DFT results

With PBEsol on HSE06 geometries, we obtain for Si$_{Al}$–v$_{Al}$ in α-alumina (charge -1, spin 1/2, about C1 symmetry, nucleus: Al with 6 O at 1.84 to 1.99 Å, 1.99 Å from the atom with the most spin) (remark: the isotropic part lacks core polarization) an isotropic hyperfine parameter a for ²⁷Al of -12.5 MHz and a ²⁷Al anisotropic hyperfine constant b (A∥ = a + 2b) of 0.47 MHz.
Calculations on As$_{N}$ in w-aluminum nitride (charge +1, spin 1/2, about C3v symmetry, nucleus: Al with 3 N at 1.85 to 1.86 Å and 1 As at 2.47 Å, 2.47 Å from the atom with the most spin) with HSE06 (remark: the isotropic part lacks core polarization) yield an isotropic hyperfine parameter a for ²⁷Al of -32.6 MHz and a ²⁷Al anisotropic hyperfine constant b (A∥ = a + 2b) of 8.81 MHz.